Relaxed structures from a DFT study of Sc at the coincidence interface of Cu(111) with bcc Ta(110)

They can include metastable forms and reference structures, such as a clean host or a free molecule. Learned potentials proposed many of the starting structures, and made any amorphous part.

A periodic cell (Cu97ScTa40), relaxed in r2SCAN with the first 24 atoms held:
138
Lattice="7.5846 4.379 0 -2.5282 8.7579 0 0.9129 1.7468 23.9855" pbc="T T T"
Ta 0.338 3.872 20.048
Ta 3.619 4.77 20.002
Ta 6.896 5.652 20.015
Ta 4.634 7.392 20.05
Ta -0.975 8.268 20.037
Ta 0.043 10.903 19.997
Ta 3.338 11.817 20.033
Ta 1.357 6.507 20.109
Ta 2.33 9.189 20.098
Ta 5.619 10.016 20.083
Cu 1.108 2.26 22.237
Cu 2.27 4.449 22.222
Cu 5.094 4.63 22.236
Cu 1.385 11.192 22.22
Cu 3.554 6.615 22.31
Cu 6.22 6.824 22.319
Cu 0.084 9.008 22.298
Cu 5.026 13.202 22.303
Cu 4.904 8.844 22.408
Cu 3.815 10.988 22.425
Cu 6.289 11.154 22.401
Cu 7.389 9.021 22.455
Cu 1.112 6.769 22.619
Cu 2.482 8.844 22.604
Cu 2.821 2.08 0.329
Cu 0.261 2.035 0.406
Cu 4.077 4.24 0.398
Cu 6.603 4.229 0.389
Cu -0.957 8.664 0.37
Cu 2.821 10.806 0.412
Cu 5.366 10.833 0.45
Cu 1.534 4.2 0.493
Cu 2.818 6.371 0.547
Cu 5.325 6.411 0.504
Cu 1.547 8.642 0.501
Cu 4.091 8.593 0.506
Cu -1.016 4.232 0.589
Cu 0.262 6.454 0.593
Cu 1.575 1.333 2.451
Cu 0.29 3.488 2.548
Cu 2.84 3.496 2.481
Cu 5.367 3.507 2.476
Cu 4.088 5.673 2.549
Cu 6.629 5.687 2.504
Cu 1.562 10.087 2.496
Cu 4.082 10.073 2.514
Cu 5.365 12.277 2.483
Cu -0.995 5.695 2.587
Cu 1.542 5.673 2.576
Cu 0.28 7.901 2.559
Cu 2.803 7.869 2.552
Cu 5.324 7.863 2.586
Cu 0.321 0.584 4.546
Cu 4.112 2.762 4.548
Cu 1.577 2.768 4.553
Cu 0.281 4.949 4.625
Cu 2.826 4.933 4.574
Cu 5.372 4.956 4.564
Cu -0.973 7.145 4.621
Cu 1.546 7.131 4.619
Cu 4.069 7.131 4.619
Cu 6.613 7.144 4.596
Cu 0.296 9.346 4.562
Cu 2.824 9.32 4.583
Cu 5.342 9.331 4.619
Cu 4.106 11.52 4.557
Cu 0.315 2.037 6.601
Cu 2.837 2.032 6.606
Cu 1.558 4.214 6.634
Cu 4.113 4.203 6.594
Cu 6.645 4.212 6.593
Cu 5.353 6.419 6.649
Cu 1.546 8.584 6.644
Cu 2.851 10.746 6.619
Cu 0.304 6.4 6.716
Cu 2.817 6.363 6.664
Cu -0.965 8.595 6.654
Cu 4.105 8.586 6.685
Cu 6.62 8.599 6.689
Cu 5.362 10.775 6.691
Cu 2.831 3.539 8.636
Cu 6.672 5.649 8.62
Cu 2.866 12.183 8.598
Cu 0.335 3.449 8.705
Cu 4.172 5.614 8.678
Cu -0.968 10.081 8.673
Cu 1.537 10.075 8.66
Cu 5.326 12.241 8.736
Cu 1.511 5.594 8.817
Cu -0.96 5.661 8.804
Cu 0.214 7.845 8.766
Cu 5.458 7.846 8.804
Cu 4.13 10.061 8.801
Sc 2.829 7.812 8.949
Cu 5.47 4.856 10.6
Cu 1.551 11.562 10.58
Cu 0.231 9.388 10.72
Cu 1.69 2.823 10.785
Cu 6.792 6.983 10.775
Cu 5.365 13.639 10.797
Cu 0.29 4.804 10.911
Cu 3.019 5.08 10.859
Cu -1.049 7.177 10.876
Cu 5.397 9.372 10.929
Cu 3.951 11.402 10.908
Cu 1.375 6.987 11.067
Cu 4.387 7.171 11.078
Cu 2.617 9.265 11.12
Ta 0.947 1.733 13.11
Ta 1.917 4.36 13.137
Ta 5.22 5.249 13.103
Ta 1.721 11.34 13.098
Ta -0.346 6.096 13.204
Ta 2.943 6.976 13.212
Ta 6.254 7.87 13.165
Ta 0.696 8.703 13.164
Ta 4.024 9.605 13.232
Ta 5.001 12.246 13.159
Ta 0.318 3.91 15.444
Ta 3.596 4.774 15.41
Ta 6.889 5.667 15.409
Ta 0.065 10.906 15.399
Ta 3.345 11.798 15.425
Ta 1.323 6.534 15.489
Ta 4.609 7.401 15.471
Ta -0.954 8.288 15.451
Ta 2.339 9.167 15.479
Ta 5.62 10.04 15.492
Ta 0.955 1.715 17.721
Ta 1.964 4.344 17.736
Ta 5.241 5.217 17.723
Ta 1.699 11.345 17.724
Ta -0.313 6.082 17.805
Ta 2.966 6.976 17.79
Ta 6.255 7.837 17.769
Ta 0.695 8.715 17.779
Ta 3.978 9.604 17.799
Ta 4.994 12.228 17.753

A periodic cell (Cu97ScTa40), relaxed in r2SCAN with the first 24 atoms held:
138
Lattice="7.5846 4.379 0 -2.5282 8.7579 0 0.9129 1.7468 23.9855" pbc="T T T"
Ta 0.338 3.872 20.048
Ta 3.619 4.77 20.002
Ta 6.896 5.652 20.015
Ta 4.634 7.392 20.05
Ta -0.975 8.268 20.037
Ta 0.043 10.903 19.997
Ta 3.338 11.817 20.033
Ta 1.357 6.507 20.109
Ta 2.33 9.189 20.098
Ta 5.619 10.016 20.083
Cu 1.108 2.26 22.237
Cu 2.27 4.449 22.222
Cu 5.094 4.63 22.236
Cu 1.385 11.192 22.22
Cu 3.554 6.615 22.31
Cu 6.22 6.824 22.319
Cu 0.084 9.008 22.298
Cu 5.026 13.202 22.303
Cu 4.904 8.844 22.408
Cu 3.815 10.988 22.425
Cu 6.289 11.154 22.401
Cu 7.389 9.021 22.455
Cu 1.112 6.769 22.619
Cu 2.482 8.844 22.604
Cu 2.81 2.102 0.331
Cu 0.253 2.056 0.41
Cu 6.592 4.25 0.389
Cu 4.065 4.258 0.394
Cu -0.969 8.685 0.37
Cu 2.808 10.826 0.41
Cu 5.354 10.854 0.447
Cu 1.523 4.223 0.495
Cu 5.313 6.432 0.502
Cu 4.079 8.613 0.509
Cu 1.536 8.663 0.494
Cu -1.027 4.254 0.589
Cu 2.807 6.396 0.551
Cu 0.247 6.474 0.594
Cu 1.558 1.369 2.461
Cu 2.815 3.542 2.483
Cu 5.346 3.542 2.473
Cu 4.069 5.705 2.542
Cu 6.61 5.725 2.502
Cu 1.538 10.124 2.497
Cu 4.058 10.109 2.512
Cu 5.344 12.315 2.481
Cu 0.271 3.526 2.551
Cu -1.024 5.731 2.591
Cu 1.517 5.714 2.577
Cu 0.26 7.944 2.551
Cu 2.78 7.91 2.555
Cu 5.304 7.9 2.584
Cu 0.295 0.635 4.549
Cu 4.069 2.827 4.534
Cu 1.549 2.825 4.559
Cu 0.242 5.006 4.622
Cu 2.788 5.003 4.581
Cu 5.345 5.002 4.558
Cu -0.998 7.208 4.605
Cu 1.511 7.193 4.625
Cu 4.038 7.171 4.601
Cu 6.587 7.196 4.594
Cu 0.278 9.396 4.585
Cu 2.789 9.376 4.588
Cu 5.296 9.376 4.628
Cu 4.074 11.571 4.552
Cu 0.282 2.106 6.602
Cu 2.796 2.103 6.62
Cu 1.514 4.296 6.628
Cu 4.054 4.295 6.585
Cu 6.616 4.264 6.595
Cu 5.324 6.464 6.621
Cu 2.783 10.842 6.601
Cu 0.255 6.474 6.705
Cu 2.765 6.462 6.672
Cu 1.538 8.649 6.694
Cu 4.036 8.612 6.682
Cu -0.982 8.668 6.666
Cu 6.558 8.672 6.69
Cu 5.332 10.85 6.67
Cu 2.781 3.616 8.637
Cu 5.294 3.599 8.583
Cu 6.62 5.727 8.603
Cu 1.49 1.408 8.701
Cu 0.288 3.552 8.685
Cu 4.05 5.81 8.663
Cu 1.425 10.099 8.694
Cu 5.34 12.349 8.745
Cu -0.926 5.742 8.822
Cu 1.538 5.713 8.778
Cu 0.246 7.928 8.792
Cu 5.387 7.881 8.759
Cu 2.717 7.854 8.867
Sc 4.026 10.09 8.933
Cu 5.349 5.019 10.543
Cu 4.016 2.884 10.582
Cu 6.71 7.111 10.732
Cu 1.605 2.881 10.783
Cu 0.124 9.486 10.801
Cu 5.223 13.717 10.835
Cu 0.352 4.909 10.869
Cu 2.953 5.143 10.852
Cu -1.063 7.293 10.893
Cu 4.242 7.352 10.931
Cu 1.414 7.107 10.966
Cu 2.536 9.291 11.077
Cu 5.518 9.483 11.072
Cu 3.832 11.572 11.087
Ta 0.964 1.696 13.12
Ta 1.968 4.312 13.134
Ta 5.266 5.193 13.069
Ta 1.734 11.282 13.102
Ta -0.284 6.053 13.189
Ta 2.96 6.937 13.179
Ta 6.249 7.831 13.166
Ta 0.706 8.657 13.192
Ta 4.009 9.561 13.22
Ta 5.08 12.196 13.218
Ta 0.336 3.883 15.441
Ta 3.625 4.746 15.402
Ta 6.898 5.641 15.401
Ta 0.08 10.884 15.41
Ta 3.363 11.765 15.437
Ta 1.35 6.503 15.479
Ta 4.617 7.374 15.459
Ta -0.931 8.259 15.47
Ta 2.355 9.133 15.486
Ta 5.641 10.002 15.488
Ta 0.958 1.704 17.725
Ta 1.974 4.334 17.735
Ta 5.248 5.204 17.718
Ta 1.707 11.333 17.731
Ta -0.303 6.069 17.807
Ta 2.975 6.964 17.784
Ta 6.262 7.827 17.762
Ta 0.704 8.702 17.784
Ta 3.987 9.591 17.802
Ta 5.003 12.213 17.758

A periodic cell (Cu97ScTa40), relaxed in r2SCAN with the first 24 atoms held:
138
Lattice="7.5846 4.379 0 -2.5282 8.7579 0 0.9129 1.7468 23.9855" pbc="T T T"
Ta 0.338 3.872 20.048
Ta 3.619 4.77 20.002
Ta 6.896 5.652 20.015
Ta 4.634 7.392 20.05
Ta -0.975 8.268 20.037
Ta 0.043 10.903 19.997
Ta 3.338 11.817 20.033
Ta 1.357 6.507 20.109
Ta 2.33 9.189 20.098
Ta 5.619 10.016 20.083
Cu 1.108 2.26 22.237
Cu 2.27 4.449 22.222
Cu 5.094 4.63 22.236
Cu 1.385 11.192 22.22
Cu 3.554 6.615 22.31
Cu 6.22 6.824 22.319
Cu 0.084 9.008 22.298
Cu 5.026 13.202 22.303
Cu 4.904 8.844 22.408
Cu 3.815 10.988 22.425
Cu 6.289 11.154 22.401
Cu 7.389 9.021 22.455
Cu 1.112 6.769 22.619
Cu 2.482 8.844 22.604
Cu 2.829 2.068 0.332
Cu 0.27 2.02 0.405
Cu 4.086 4.225 0.4
Cu 6.607 4.216 0.386
Cu -0.949 8.648 0.367
Cu 2.827 10.793 0.413
Cu 5.374 10.818 0.45
Cu 1.541 4.184 0.49
Cu 2.826 6.358 0.543
Cu 5.332 6.397 0.503
Cu 1.556 8.628 0.504
Cu 4.097 8.578 0.508
Cu -1.006 4.219 0.586
Cu 0.268 6.438 0.598
Cu 1.594 1.298 2.447
Cu 0.306 3.459 2.545
Cu 2.854 3.475 2.486
Cu 5.38 3.482 2.478
Cu 4.1 5.648 2.549
Cu 6.642 5.662 2.5
Cu 4.094 10.047 2.516
Cu 1.576 10.062 2.5
Cu 5.375 12.253 2.473
Cu 1.555 5.645 2.572
Cu -0.987 5.663 2.594
Cu 2.819 7.843 2.557
Cu 5.344 7.839 2.581
Cu 0.295 7.872 2.559
Cu 0.342 0.546 4.54
Cu 1.602 2.714 4.536
Cu 4.129 2.735 4.55
Cu 0.299 4.904 4.617
Cu 2.844 4.91 4.586
Cu 5.39 4.923 4.563
Cu -0.97 7.111 4.598
Cu 1.568 7.088 4.617
Cu 4.104 7.102 4.612
Cu 6.639 7.105 4.598
Cu 0.329 9.291 4.575
Cu 2.842 9.281 4.591
Cu 5.351 9.285 4.639
Cu 4.12 11.485 4.553
Cu 0.345 1.981 6.601
Cu 1.589 4.138 6.612
Cu 4.13 4.187 6.61
Cu -0.935 8.543 6.648
Cu 0.348 10.714 6.595
Cu 2.864 10.712 6.607
Cu 4.143 12.926 6.583
Cu 0.289 6.354 6.666
Cu 2.875 6.354 6.668
Cu 5.399 6.37 6.653
Cu 1.598 8.495 6.675
Cu 4.111 8.529 6.721
Cu 6.647 8.55 6.702
Cu 5.36 10.723 6.686
Cu 2.925 3.377 8.608
Cu 6.705 5.577 8.634
Cu 2.908 12.14 8.585
Cu 0.294 3.362 8.733
Cu 4.231 5.614 8.744
Cu 1.617 9.918 8.652
Cu -0.933 10.036 8.665
Cu 5.374 12.176 8.719
Cu -1.008 5.608 8.795
Cu 0.295 7.839 8.758
Cu 5.412 7.798 8.798
Cu 4.093 9.975 8.796
Sc 1.608 5.576 8.897
Cu 2.913 7.811 8.872
Cu 1.633 11.432 10.541
Cu 5.549 4.74 10.64
Cu 0.259 9.359 10.723
Cu 1.738 2.815 10.777
Cu 6.746 6.904 10.815
Cu -0.98 7.114 10.832
Cu 5.436 13.603 10.775
Cu 5.401 9.299 10.926
Cu 4.042 11.329 10.876
Cu 0.244 4.718 11.017
Cu 3.165 4.932 11.034
Cu 4.279 7.118 10.958
Cu 2.684 9.156 10.987
Cu 1.459 6.982 11.103
Ta 0.906 1.774 13.101
Ta 5.228 5.296 13.116
Ta 1.703 11.402 13.071
Ta 4.989 12.283 13.14
Ta 1.891 4.387 13.187
Ta -0.338 6.156 13.198
Ta 2.959 7.015 13.23
Ta 6.214 7.917 13.18
Ta 0.708 8.762 13.171
Ta 3.983 9.65 13.2
Ta 3.594 4.801 15.428
Ta 6.88 5.697 15.412
Ta -0.961 8.313 15.44
Ta 0.055 10.936 15.389
Ta 3.338 11.828 15.418
Ta 0.301 3.938 15.459
Ta 1.318 6.569 15.493
Ta 4.597 7.441 15.479
Ta 2.333 9.199 15.476
Ta 5.608 10.074 15.482
Ta 0.951 1.724 17.721
Ta 1.96 4.355 17.743
Ta 5.239 5.228 17.728
Ta 1.697 11.359 17.722
Ta 4.993 12.241 17.749
Ta -0.319 6.097 17.806
Ta 2.961 6.989 17.795
Ta 6.251 7.851 17.77
Ta 0.692 8.729 17.773
Ta 3.971 9.62 17.796

A periodic cell (Cu97ScTa40), relaxed in r2SCAN with the first 24 atoms held:
138
Lattice="7.5846 4.379 0 -2.5282 8.7579 0 0.9129 1.7468 23.9855" pbc="T T T"
Ta 0.338 3.872 20.048
Ta 3.619 4.77 20.002
Ta 6.896 5.652 20.015
Ta 4.634 7.392 20.05
Ta -0.975 8.268 20.037
Ta 0.043 10.903 19.997
Ta 3.338 11.817 20.033
Ta 1.357 6.507 20.109
Ta 2.33 9.189 20.098
Ta 5.619 10.016 20.083
Cu 1.108 2.26 22.237
Cu 2.27 4.449 22.222
Cu 5.094 4.63 22.236
Cu 1.385 11.192 22.22
Cu 3.554 6.615 22.31
Cu 6.22 6.824 22.319
Cu 0.084 9.008 22.298
Cu 5.026 13.202 22.303
Cu 4.904 8.844 22.408
Cu 3.815 10.988 22.425
Cu 6.289 11.154 22.401
Cu 7.389 9.021 22.455
Cu 1.112 6.769 22.619
Cu 2.482 8.844 22.604
Cu 2.796 2.114 0.331
Cu 0.241 2.068 0.41
Cu 4.053 4.271 0.397
Cu 6.578 4.261 0.388
Cu -0.982 8.697 0.367
Cu 2.796 10.838 0.406
Cu 5.339 10.864 0.449
Cu 1.513 4.236 0.502
Cu 5.299 6.441 0.497
Cu 4.065 8.627 0.509
Cu 1.52 8.674 0.497
Cu -1.041 4.266 0.585
Cu 2.793 6.41 0.551
Cu 0.234 6.488 0.591
Cu 1.535 1.391 2.46
Cu 0.25 3.549 2.549
Cu 2.797 3.563 2.496
Cu 5.32 3.565 2.475
Cu 4.037 5.737 2.54
Cu 6.586 5.745 2.498
Cu 4.031 10.131 2.515
Cu 1.516 10.151 2.493
Cu 5.317 12.335 2.478
Cu 1.493 5.739 2.579
Cu -1.048 5.752 2.586
Cu 2.751 7.935 2.556
Cu 5.279 7.916 2.572
Cu 0.228 7.964 2.556
Cu 0.259 0.664 4.541
Cu 5.295 5.045 4.537
Cu 1.521 2.855 4.564
Cu 4.047 2.855 4.562
Cu 0.21 5.038 4.618
Cu 2.755 5.043 4.584
Cu -1.049 7.23 4.613
Cu 1.464 7.23 4.625
Cu 3.993 7.222 4.606
Cu 6.558 7.221 4.583
Cu 0.249 9.439 4.574
Cu 2.751 9.412 4.602
Cu 5.259 9.39 4.606
Cu 4.035 11.602 4.554
Cu 0.248 2.131 6.6
Cu 2.776 2.148 6.642
Cu 1.476 4.342 6.625
Cu 4.007 4.341 6.594
Cu 6.535 4.327 6.568
Cu 5.259 6.529 6.598
Cu -1.019 8.714 6.641
Cu 0.183 6.522 6.715
Cu 2.71 6.522 6.665
Cu 1.481 8.699 6.697
Cu 3.981 8.682 6.71
Cu 6.526 8.692 6.659
Cu 5.258 10.841 6.659
Cu 2.771 10.871 6.65
Cu 5.165 3.566 8.607
Cu 4 5.86 8.644
Cu 6.516 5.866 8.574
Cu 1.487 1.481 8.707
Cu 0.234 3.61 8.658
Cu 2.702 3.681 8.662
Cu 5.27 8.042 8.738
Cu 1.453 10.153 8.743
Cu -1 5.747 8.799
Cu 1.481 5.792 8.763
Cu 2.741 7.936 8.849
Cu 0.274 7.983 8.818
Cu 3.914 10.086 8.872
Sc 5.222 12.336 8.86
Cu 5.285 5.049 10.507
Cu 6.603 7.213 10.645
Cu 3.88 2.97 10.671
Cu 1.463 2.935 10.796
Cu 2.881 5.2 10.827
Cu 0.076 9.573 10.823
Cu 0.281 5.001 10.852
Cu 1.456 7.178 10.949
Cu 4.195 7.394 10.933
Cu 5.396 9.609 10.949
Cu 7.64 5.086 10.986
Cu -0.974 7.389 11.033
Cu 2.549 9.378 10.994
Cu 3.748 11.559 11.052
Ta 1.984 4.287 13.127
Ta 5.309 5.161 13.051
Ta 6.29 7.815 13.113
Ta 1.762 11.252 13.147
Ta 1.034 1.662 13.179
Ta -0.281 6.026 13.216
Ta 2.995 6.896 13.181
Ta 0.756 8.625 13.182
Ta 4.013 9.522 13.2
Ta 5.068 12.153 13.209
Ta 0.347 3.867 15.428
Ta 3.645 4.73 15.398
Ta 6.913 5.617 15.406
Ta 4.647 7.355 15.445
Ta 0.098 10.861 15.425
Ta 1.37 6.482 15.485
Ta -0.911 8.231 15.471
Ta 2.378 9.108 15.483
Ta 5.644 9.982 15.487
Ta 3.38 11.742 15.451
Ta 0.964 1.693 17.725
Ta 1.978 4.326 17.736
Ta 5.256 5.198 17.719
Ta 1.713 11.326 17.736
Ta -0.296 6.06 17.803
Ta 2.987 6.954 17.78
Ta 6.27 7.818 17.756
Ta 0.714 8.692 17.789
Ta 3.994 9.582 17.802
Ta 5.01 12.204 17.765

A periodic cell (Cu97ScTa40), relaxed in r2SCAN with the first 24 atoms held:
138
Lattice="7.5846 4.379 0 -2.5282 8.7579 0 0.9129 1.7468 23.9855" pbc="T T T"
Ta 0.338 3.872 20.048
Ta 3.619 4.77 20.002
Ta 6.896 5.652 20.015
Ta 4.634 7.392 20.05
Ta -0.975 8.268 20.037
Ta 0.043 10.903 19.997
Ta 3.338 11.817 20.033
Ta 1.357 6.507 20.109
Ta 2.33 9.189 20.098
Ta 5.619 10.016 20.083
Cu 1.108 2.26 22.237
Cu 2.27 4.449 22.222
Cu 5.094 4.63 22.236
Cu 1.385 11.192 22.22
Cu 3.554 6.615 22.31
Cu 6.22 6.824 22.319
Cu 0.084 9.008 22.298
Cu 5.026 13.202 22.303
Cu 4.904 8.844 22.408
Cu 3.815 10.988 22.425
Cu 6.289 11.154 22.401
Cu 7.389 9.021 22.455
Cu 1.112 6.769 22.619
Cu 2.482 8.844 22.604
Cu 2.819 2.096 0.331
Cu 0.26 2.047 0.405
Cu 6.599 4.244 0.388
Cu 4.072 4.254 0.399
Cu -0.959 8.678 0.367
Cu 2.817 10.82 0.411
Cu 5.365 10.848 0.443
Cu 1.532 4.216 0.498
Cu 5.316 6.425 0.499
Cu 4.085 8.606 0.511
Cu 1.544 8.655 0.498
Cu -1.021 4.245 0.588
Cu 2.815 6.389 0.553
Cu 0.257 6.464 0.595
Cu 1.575 1.355 2.454
Cu 0.285 3.504 2.54
Cu 2.835 3.528 2.493
Cu 5.36 3.533 2.477
Cu 6.616 5.715 2.492
Cu 1.556 10.115 2.496
Cu 4.08 10.101 2.507
Cu 5.359 12.301 2.475
Cu -1.007 5.714 2.591
Cu 1.535 5.699 2.579
Cu 4.08 5.7 2.557
Cu 0.273 7.926 2.553
Cu 2.795 7.897 2.56
Cu 5.315 7.887 2.59
Cu 0.305 0.624 4.519
Cu 1.578 2.799 4.559
Cu 4.103 2.805 4.555
Cu 0.271 4.961 4.6
Cu 2.813 4.988 4.599
Cu 5.36 4.993 4.562
Cu -0.987 7.177 4.608
Cu 1.535 7.168 4.621
Cu 4.052 7.171 4.636
Cu 6.603 7.173 4.591
Cu 0.299 9.377 4.569
Cu 2.83 9.371 4.572
Cu 5.32 9.359 4.641
Cu 4.101 11.559 4.554
Cu 0.311 2.084 6.592
Cu 2.845 2.056 6.632
Cu 1.555 4.257 6.635
Cu 4.092 4.27 6.6
Cu 6.635 4.258 6.583
Cu 5.34 6.454 6.639
Cu 1.587 8.644 6.632
Cu -0.992 8.653 6.618
Cu 2.855 10.813 6.618
Cu 0.275 6.405 6.659
Cu 2.784 6.452 6.723
Cu 4.075 8.62 6.733
Cu 6.594 8.625 6.675
Cu 5.353 10.819 6.709
Cu 2.833 3.543 8.632
Cu 6.663 5.728 8.596
Cu 2.834 12.286 8.587
Cu 1.526 1.426 8.697
Cu 0.303 3.567 8.684
Cu 4.12 5.712 8.697
Cu 1.624 10.128 8.703
Cu 1.612 5.646 8.828
Cu -1.016 5.665 8.796
Sc 0.302 7.915 8.843
Cu 5.393 7.87 8.789
Cu 4.071 10.041 8.831
Cu 5.252 12.25 8.754
Cu 2.916 7.849 8.897
Cu 4.074 2.913 10.598
Cu 5.474 4.939 10.571
Cu 6.761 7.056 10.742
Cu 1.634 2.946 10.772
Cu 5.354 13.679 10.779
Cu 0.287 4.911 10.868
Cu 3.035 5.111 10.899
Cu 5.415 9.423 10.944
Cu 0.202 9.616 10.873
Cu 3.926 11.444 10.922
Cu -1.063 7.215 10.966
Cu 4.304 7.252 10.998
Cu 2.613 9.249 10.982
Cu 1.475 7.015 11.071
Ta 0.955 1.71 13.101
Ta 1.95 4.329 13.144
Ta 5.222 5.221 13.079
Ta 6.245 7.859 13.147
Ta 1.724 11.278 13.099
Ta -0.313 6.066 13.205
Ta 2.98 6.952 13.237
Ta 0.72 8.651 13.182
Ta 4.011 9.587 13.198
Ta 5 12.23 13.181
Ta 0.322 3.893 15.435
Ta 3.611 4.752 15.413
Ta 6.889 5.651 15.398
Ta 0.067 10.881 15.399
Ta 3.347 11.777 15.431
Ta 1.336 6.514 15.496
Ta 4.619 7.389 15.473
Ta -0.95 8.266 15.457
Ta 2.353 9.149 15.485
Ta 5.622 10.021 15.483
Ta 0.954 1.705 17.719
Ta 1.965 4.335 17.736
Ta 5.245 5.207 17.724
Ta 1.699 11.336 17.722
Ta -0.312 6.073 17.805
Ta 2.969 6.968 17.793
Ta 6.26 7.828 17.761
Ta 0.696 8.706 17.782
Ta 3.983 9.597 17.8
Ta 4.996 12.22 17.756

A periodic cell (Cu97ScTa40), relaxed in r2SCAN with the first 24 atoms held:
138
Lattice="7.5846 4.379 0 -2.5282 8.7579 0 0.9129 1.7468 23.9855" pbc="T T T"
Ta 0.338 3.872 20.048
Ta 3.619 4.77 20.002
Ta 6.896 5.652 20.015
Ta 4.634 7.392 20.05
Ta -0.975 8.268 20.037
Ta 0.043 10.903 19.997
Ta 3.338 11.817 20.033
Ta 1.357 6.507 20.109
Ta 2.33 9.189 20.098
Ta 5.619 10.016 20.083
Cu 1.108 2.26 22.237
Cu 2.27 4.449 22.222
Cu 5.094 4.63 22.236
Cu 1.385 11.192 22.22
Cu 3.554 6.615 22.31
Cu 6.22 6.824 22.319
Cu 0.084 9.008 22.298
Cu 5.026 13.202 22.303
Cu 4.904 8.844 22.408
Cu 3.815 10.988 22.425
Cu 6.289 11.154 22.401
Cu 7.389 9.021 22.455
Cu 1.112 6.769 22.619
Cu 2.482 8.844 22.604
Cu 2.825 2.096 0.331
Cu 0.267 2.049 0.409
Cu 6.606 4.24 0.384
Cu 4.077 4.254 0.393
Cu -0.951 8.678 0.368
Cu 2.824 10.819 0.411
Cu 5.371 10.846 0.446
Cu 1.54 4.216 0.498
Cu 5.328 6.423 0.501
Cu 4.097 8.607 0.503
Cu 1.551 8.656 0.501
Cu -1.011 4.243 0.588
Cu 2.822 6.388 0.55
Cu 0.264 6.467 0.594
Cu 1.588 1.354 2.458
Cu 0.301 3.511 2.547
Cu 2.846 3.527 2.494
Cu 5.366 3.534 2.465
Cu 6.637 5.704 2.491
Cu 2.816 7.9 2.549
Cu 1.567 10.113 2.5
Cu 4.087 10.096 2.509
Cu 5.373 12.299 2.474
Cu -0.993 5.715 2.587
Cu 1.548 5.701 2.578
Cu 4.093 5.699 2.551
Cu 0.289 7.927 2.557
Cu 5.332 7.885 2.584
Cu 0.339 0.609 4.541
Cu 4.101 11.563 4.528
Cu 1.592 2.803 4.561
Cu 4.115 2.806 4.553
Cu 0.291 4.979 4.613
Cu 2.83 4.988 4.596
Cu 5.378 4.988 4.557
Cu -0.965 7.178 4.606
Cu 1.574 7.18 4.604
Cu 4.081 7.17 4.628
Cu 6.631 7.154 4.571
Cu 0.317 9.373 4.586
Cu 2.836 9.361 4.591
Cu 5.338 9.355 4.622
Cu 0.345 2.063 6.595
Cu 2.855 2.069 6.621
Cu 4.113 4.266 6.602
Cu 6.661 4.262 6.578
Cu 5.368 6.444 6.63
Cu 6.623 8.599 6.641
Cu 2.85 10.809 6.611
Cu 5.33 10.832 6.641
Cu 1.567 4.275 6.652
Cu 2.84 6.446 6.701
Cu 0.338 6.456 6.652
Cu -0.935 8.613 6.676
Cu 1.597 8.623 6.676
Cu 4.104 8.627 6.733
Cu 2.865 3.54 8.646
Cu 6.673 5.752 8.601
Cu 2.882 12.279 8.577
Cu 0.392 3.478 8.699
Cu 4.144 5.699 8.707
Cu -0.939 10.088 8.688
Cu 1.58 10.1 8.672
Cu 5.32 12.336 8.746
Sc -0.944 5.73 8.846
Cu 1.674 5.685 8.822
Cu 5.346 7.852 8.78
Cu 0.378 7.958 8.786
Cu 4.013 10.045 8.823
Cu 2.848 7.857 8.87
Cu 5.498 4.937 10.582
Cu 1.627 11.619 10.573
Cu 6.769 7.104 10.729
Cu 1.721 2.869 10.805
Cu 0.273 9.508 10.767
Cu 5.362 13.75 10.793
Cu 3.062 5.082 10.928
Cu 4.024 11.456 10.867
Cu 0.398 4.842 10.97
Cu 1.473 7.059 10.955
Cu 4.308 7.254 10.982
Cu -0.966 7.364 10.966
Cu 2.683 9.265 10.987
Cu 5.446 9.437 11.066
Ta 0.966 1.708 13.115
Ta 5.21 5.225 13.09
Ta 1.687 11.305 13.083
Ta 1.943 4.336 13.188
Ta -0.333 6.072 13.197
Ta 2.955 6.958 13.197
Ta 6.237 7.849 13.159
Ta 0.707 8.66 13.162
Ta 3.967 9.587 13.245
Ta 4.997 12.222 13.158
Ta 3.602 4.76 15.426
Ta 6.885 5.653 15.395
Ta -0.959 8.264 15.446
Ta 0.063 10.887 15.407
Ta 3.339 11.783 15.421
Ta 0.312 3.896 15.451
Ta 1.327 6.518 15.488
Ta 4.604 7.39 15.465
Ta 2.331 9.146 15.483
Ta 5.611 10.022 15.492
Ta 0.95 1.704 17.722
Ta 1.96 4.337 17.744
Ta 5.242 5.209 17.719
Ta 1.698 11.338 17.73
Ta -0.317 6.076 17.805
Ta 2.965 6.969 17.792
Ta 6.254 7.832 17.766
Ta 0.691 8.707 17.774
Ta 3.974 9.598 17.802
Ta 4.991 12.219 17.753
